DFT results

HfO2 in the centrosymmetric orthorhombic Pbcn structure with vanadium substituting for 12.5% of the cations and nitrogen for 6.25% of the anions, 0 GPa, Hf28V4O60N4 quasirandom supercell, single configuration; r²SCAN+rVV10; effective coordination number (ECN) of V: 4.1; mean V bond length: 1.823 angstrom; effective coordination number (ECN) of Hf: 5.8; mean Hf bond length: 2.078 angstrom; effective coordination number (ECN) of O: 2.8; mean O bond length: 2.058 angstrom